Calculated properties

Crystal; System; Functional; Remark; Result
rhombohedral yttrium oxide fluoride; point defect Ta_Y, chemical potentials referenced to the elemental phases; r²SCAN with HSE06 band edges; not checked against measurements; "formation energy ΔE_f with the Fermi level at the center of the bandgap 3.03 eV; preferred defect charge q with the electron chemical potential at mid-gap 2 e"
HF adsorbed on β-Si3N4(0001) with 6.0 F and 6.0 NH per nm²; coverage 0.67 per nm², intact; RPBE-D3//r²SCAN+rVV10; not checked against measurements; E_slab+ads − E_slab − E_ads,free -0.28 eV